{"compound": "Mg₂PdNi", "space_group": "No. 123", "method": "DFT (PBEsol)", "D(E) averaged from about 0.2 eV below to about 0.2 eV above EF [states/eV per atom]": 0.348}
{"compound": "AgPt2Cu", "space_group": "Pmmm", "method": "DFT (PBEsol)", "remark": "without LO-TO splitting", "top zone-centre optical mode [1/cm]": 211}
{"compound": "K₆Au₄BrCl", "space_group": "No. 139", "method": "BEEF-vdW", "frequency of the lowest Γ-point optical mode (negative values denote imaginary frequencies) [1/cm]": 28.18}
{"compound": "Ni₂AgAl₃", "space_group": "No. 123", "method": "r²SCAN+rVV10", "ΔHf [eV per atom]": -0.46}